{"compound": "ordered Hf₀.₅Zr₀.₅PBr", "system": "free-standing 2D crystal", "method": "PBE", "remark": "doubtful: the result may have an error that comes from the set-up or the analysis", "direction-averaged hole mass mh (harmonic mean) [mₑ]": 1.020}
{"compound": "ordered Ge₀.₄Si₀.₆", "space_group": "C2/m, monoclinic", "system": "(001) plane strained biaxially by +2%", "method": "r²SCAN", "direction-averaged hole mass mh (harmonic mean) [mₑ]": 0.171, "energy difference ΔE with respect to the unstrained lattice [meV/atom]": 9.178, "average in-plane normal stress (+ tensile, − compressive) [GPa]": 3.501}
{"compound": "B4 magnesia", "system": "same cell size and shape as ZnO", "method": "WC", "direction-averaged hole mass mh (harmonic mean) [mₑ]": 1.048}
{"compound": "matlockite-type bismuthyl iodide", "method": "r²SCAN+D3(BJ)", "direction-averaged hole mass mh (harmonic mean) [mₑ]": 0.641}
{"compound": "ordered GaP₀.₄As₀.₄Sb₀.₂", "space_group": "I4̄m2, tetragonal", "system": "(001) plane strained biaxially by +1.2%", "method": "PBEsol", "direction-averaged hole mass mh (harmonic mean) [mₑ]": 0.094, "energy difference ΔE with respect to the unstrained lattice [meV/atom]": 2.128, "average in-plane normal stress (+ tensile, − compressive) [GPa]": 1.330}
{"compound": "ordered In₀.₇₅Ga₀.₂₅Se₀.₇₅S₀.₂₅", "space_group": "P3m1, trigonal", "method": "PBE+D3(BJ)", "direction-averaged hole mass mh (harmonic mean) [mₑ]": 0.146, "Voigt–Reuss–Hill shear modulus [GPa]": 16.13, "E_VRH [GPa]": 40.76, "single-crystal elastic constant C11 [GPa]": 70.70, "single-crystal elastic constant C12 [GPa]": 24.16}
{"compound": "Mg2Cd3Zn3O8", "space_group": "P3m1", "method": "LDA", "direction-averaged hole mass mh (harmonic mean) [mₑ]": 0.677}
{"compound": "cubic strontium titanium oxide", "system": "pressurized to 10 GPa", "method": "rev-vdW-DF2", "remark": "doubtful", "direction-averaged hole mass mh (harmonic mean) [mₑ]": 1.091}
{"compound": "α-vanadia", "system": "(100) plane strained biaxially by +1%", "method": "PBEsol", "direction-averaged hole mass mh (harmonic mean) [mₑ]": 3.216, "energy difference ΔE with respect to the unstrained lattice [meV/atom]": 0.668, "average in-plane normal stress (+ tensile, − compressive) [GPa]": 1.030}
{"compound": "SnGeHfSiO₈", "space_group": "Imm2, orthorhombic", "method": "r²SCAN", "direction-averaged hole mass mh (harmonic mean) [mₑ]": 1.557}
{"compound": "8H-silicon carbide", "system": "-4.5% axial strain in the [0001] direction", "experiment": "unstrained SiC (α, hexagonal, P63mc): hole mass 1 m_e", "method": "r²SCAN", "direction-averaged hole mass mh (harmonic mean) [mₑ]": 0.519, "energy difference ΔE with respect to the unstrained lattice [meV/atom]": 39.19, "stress along the uniaxial loading direction (positive for tension) [GPa]": -27.43}
{"compound": "CdZn5S3Se3", "space_group": "Cm", "system": "+3% biaxial strain in the (100) plane", "method": "GLLB-SC", "direction-averaged hole mass mh (harmonic mean) [mₑ]": 0.431}
{"compound": "ordered W₀.₂₅Mo₀.₇₅S₁.₅Se₀.₅", "space_group": "Cm, monoclinic", "system": "(100) plane strained biaxially by +3%", "method": "r²SCAN+D3(BJ)", "direction-averaged hole mass mh (harmonic mean) [mₑ]": 0.662, "energy difference ΔE with respect to the unstrained lattice [meV/atom]": 26.74, "average in-plane normal stress (+ tensile, − compressive) [GPa]": 7.503}
{"compound": "ordered AlP₀.₂₅Sb₀.₇₅", "space_group": "Pmm2, orthorhombic", "system": "(001) in-plane biaxial strain of +2%, no out-of-plane cell relaxation", "method": "PBEsol", "remark": "doubtful", "direction-averaged hole mass mh (harmonic mean) [mₑ]": 0.357}
{"compound": "cubic lead titanium oxide", "space_group": "Pm3̄m, cubic", "method": "PBE", "direction-averaged hole mass mh (harmonic mean) [mₑ]": 0.450}
{"compound": "AuI", "space_group": "P42/ncm", "method": "LDA (VWN)", "direction-averaged hole mass mh (harmonic mean) [mₑ]": 0.457}
{"compound": "aluminum antimonide", "space_group": "F4̄3m, cubic", "system": "(001) plane strained biaxially by -1.5%", "experiment": "unstrained AlSb (F-43m): hole mass 0.4 m_e (mean value)", "method": "LDA", "direction-averaged hole mass mh (harmonic mean) [mₑ]": 0.180, "energy difference ΔE with respect to the unstrained lattice [meV/atom]": 3.534, "average in-plane normal stress (+ tensile, − compressive) [GPa]": -1.304}
{"compound": "YInGaN₃", "space_group": "C2/m, monoclinic", "method": "r²SCAN", "direction-averaged hole mass mh (harmonic mean) [mₑ]": 0.680}
{"compound": "Ga2AlPAs2", "space_group": "Imm2", "method": "PBEsol", "direction-averaged hole mass mh (harmonic mean) [mₑ]": 0.167, "Voigt–Reuss–Hill shear modulus [GPa]": 44.26, "E_VRH [GPa]": 111.0, "Poisson's ratio (Hill)": 0.254, "empirically estimated Vickers hardness [GPa]": 6.683}
{"compound": "Sr2TiSnO6", "space_group": "P4/mmm", "system": "at 8 GPa", "method": "vdW-DF-C09", "remark": "doubtful", "direction-averaged hole mass mh (harmonic mean) [mₑ]": 1.221}
{"compound": "ordered AlTe₀.₅Se₀.₂₅S₀.₂₅", "space_group": "P3m1, trigonal", "system": "+2% axial strain in the [11̄00] direction", "method": "PBE+D3(BJ)", "direction-averaged hole mass mh (harmonic mean) [mₑ]": 0.368, "energy difference ΔE with respect to the unstrained lattice [meV/atom]": 2.384, "stress along the uniaxial loading direction (positive for tension) [GPa]": 1.464}
{"compound": "ScInAlN₃", "space_group": "P3m1, trigonal", "system": "+0.75% axial strain in the [112̄0] direction", "method": "r²SCAN", "direction-averaged hole mass mh (harmonic mean) [mₑ]": 0.831, "energy difference ΔE with respect to the unstrained lattice [meV/atom]": 0.620, "stress along the uniaxial loading direction (positive for tension) [GPa]": 2.433}
{"compound": "GeC₂O₆", "space_group": "C222, orthorhombic", "method": "r²SCAN", "remark": "doubtful", "direction-averaged hole mass mh (harmonic mean) [mₑ]": 2.342}
{"compound": "ZrSn2S5Se", "space_group": "P3m1", "method": "PBE", "direction-averaged hole mass mh (harmonic mean) [mₑ]": 0.598}
{"compound": "Y2HfSiO7", "space_group": "Cm", "method": "LAK", "remark": "doubtful", "direction-averaged hole mass mh (harmonic mean) [mₑ]": 1.750}
{"compound": "ordered Ge₀.₁₈₇₅Si₀.₈₁₂₅", "space_group": "Pm, monoclinic", "system": "(001) plane strained biaxially by +0.75%", "method": "PBE", "direction-averaged hole mass mh (harmonic mean) [mₑ]": 0.195, "energy difference ΔE with respect to the unstrained lattice [meV/atom]": 1.388, "average in-plane normal stress (+ tensile, − compressive) [GPa]": 1.435}
{"compound": "ordered Y₃Sc₀.₅Ga₀.₅N₄", "space_group": "R3̄m, rhombohedral", "method": "PBEsol", "remark": "doubtful: the gap is so narrow that the bands may be inverted", "direction-averaged hole mass mh (harmonic mean) [mₑ]": 0.477}
{"compound": "YScAlN₃", "space_group": "P3m1, trigonal", "system": "(101̄0) plane strained biaxially by -0.8%", "method": "PBEsol", "remark": "doubtful: the gap is so narrow that the bands may be inverted", "direction-averaged hole mass mh (harmonic mean) [mₑ]": 0.425}
{"compound": "Ba2SrTi3O9", "space_group": "Amm2", "method": "PBE", "remark": "doubtful", "direction-averaged hole mass mh (harmonic mean) [mₑ]": 1.411}
{"compound": "Sr₂PbSnO₆", "space_group": "C2/m, monoclinic", "method": "PBE", "remark": "doubtful", "direction-averaged hole mass mh (harmonic mean) [mₑ]": 2.002}
{"compound": "Na₂BiSbO₆", "space_group": "R3, rhombohedral", "system": "(0001) plane strained biaxially by +0.5%", "method": "PBE", "remark": "doubtful", "direction-averaged hole mass mh (harmonic mean) [mₑ]": 6.050}
{"compound": "ordered K₀.₅Li₀.₅NbO₃", "space_group": "R3m, rhombohedral", "system": "(0001) plane strained biaxially by -1.6%", "method": "PBEsol", "remark": "doubtful", "direction-averaged hole mass mh (harmonic mean) [mₑ]": 1.967}